DFT results

When HfMgO3 (R-3, rhombohedral) is calculated with AM05, the Hill shear modulus is 78.66 GPa, the modulus of elasticity (Hill average) is 202.0 GPa, the elastic tensor component C11 is 300.7 GPa, the elastic tensor component C12 is 136.4 GPa and the elastic tensor component C13 is 80.35 GPa.
We ran PET-OMAD-S (machine-learned potential) on PbSn2SiO8 (Cmm2, orthorhombic) and found that its Hill shear modulus is 86.65 GPa, its modulus of elasticity (Hill average) is 225.7 GPa, its Poisson's ratio (Voigt–Reuss–Hill average) is 0.302, its longitudinal wave speed c_L in a polycrystal is 6.490 km/s, its transverse wave speed c_T in a polycrystalline solid is 3.455 km/s and its elastic Debye temperature θ_D is 509.9 K.
We ran SevenNet-0 (machine-learned potential) on CsGeSbI6 (P312, trigonal) and found that its Hill shear modulus is 2.96 GPa, its modulus of elasticity (Hill average) is 7.79 GPa, its elastic tensor component C11 is 12.53 GPa, its elastic tensor component C12 is 4.95 GPa, its elastic tensor component C13 is 5.51 GPa and its elastic tensor component C33 is 7.80 GPa.
When Hg4STe3 (R3m, rhombohedral) is calculated with PET-OMAD-S (machine-learned potential), the Hill shear modulus is 11.42 GPa, the modulus of elasticity (Hill average) is 31.45 GPa, the elastic tensor component C11 is 61.48 GPa, the elastic tensor component C12 is 32.60 GPa, the elastic tensor component C13 is 30.99 GPa and the elastic tensor component C33 is 70.98 GPa.
We ran DFT (PBEsol) on MgNb2O6 (C2/m) and found that its Hill shear modulus is 46.75 GPa, its modulus of elasticity (Hill average) is 123.1 GPa, its Poisson's ratio (Voigt–Reuss–Hill average) is 0.317, its longitudinal wave speed c_L in a polycrystal is 6.164 km/s and its transverse wave speed c_T in a polycrystalline solid is 3.194 km/s.
When ZrHgAg2STe3 (Cm, monoclinic) is calculated with DFT (PBEsol), the Hill shear modulus is 6.13 GPa, the modulus of elasticity (Hill average) is 17.31 GPa, the Poisson's ratio (Voigt–Reuss–Hill average) is 0.411, the longitudinal wave speed c_L in a polycrystal is 2.510 km/s, the transverse wave speed c_T in a polycrystalline solid is 0.977 km/s and the elastic Debye temperature θ_D is 106.4 K.
We ran PET-OMAD-S (machine-learned potential) on BiBa (C2/m, monoclinic) and found that its Hill shear modulus is 10.29 GPa, its modulus of elasticity (Hill average) is 27.23 GPa, its Poisson's ratio (Voigt–Reuss–Hill average) is 0.322, its longitudinal wave speed c_L in a polycrystal is 2.353 km/s, its transverse wave speed c_T in a polycrystalline solid is 1.205 km/s and its elastic Debye temperature θ_D is 117.0 K.
When cubic antiperovskite Sr3SiO (Pm-3m, cubic) is calculated with BEEF-vdW, the Hill shear modulus is 38.31 GPa, the modulus of elasticity (Hill average) is 90.10 GPa, the elastic tensor component C11 is 99.58 GPa, the elastic tensor component C12 is 19.72 GPa, the elastic tensor component C44 is 37.26 GPa and the Poisson's ratio (Voigt–Reuss–Hill average) is 0.176.
We ran PET-OMAD-S (machine-learned potential) on BeCd2STe2 (I-4m2) and found that its Hill shear modulus is 20.58 GPa, its modulus of elasticity (Hill average) is 54.45 GPa, its elastic tensor component C11 is 83.79 GPa, its elastic tensor component C12 is 24.07 GPa, its elastic tensor component C13 is 43.32 GPa and its elastic tensor component C33 is 74.08 GPa.
When Zn2AgY (Fm-3m, cubic) is calculated with PET-OMat-S (machine-learned potential), the Hill shear modulus is 18.66 GPa, the modulus of elasticity (Hill average) is 51.52 GPa, the Poisson's ratio (Voigt–Reuss–Hill average) is 0.381, the longitudinal wave speed c_L in a polycrystal is 3.655 km/s, the transverse wave speed c_T in a polycrystalline solid is 1.604 km/s and the elastic Debye temperature θ_D is 203.0 K.
When Fe4SiGe3 (Im-3m) is calculated with vdW-DF2, the Hill shear modulus is 27.34 GPa, the modulus of elasticity (Hill average) is 77.24 GPa, the Γ-point frequency of the computational cell's topmost phonon branch is 266.0 cm⁻¹, the alloy formation enthalpy from the Pm-3m parent compounds FeSi and FeGe is 33.61 meV/atom, the Poisson's ratio (Voigt–Reuss–Hill average) is 0.413 and the longitudinal wave speed c_L in a polycrystal is 4.896 km/s.
When Y2PdTe (R-3m) is calculated with SevenNet-0 (machine-learned potential), the Hill shear modulus is 22.69 GPa, the modulus of elasticity (Hill average) is 61.10 GPa, the elastic tensor component C11 is 90.30 GPa, the elastic tensor component C12 is 45.84 GPa, the elastic tensor component C13 is 56.63 GPa and the elastic tensor component C33 is 101.8 GPa.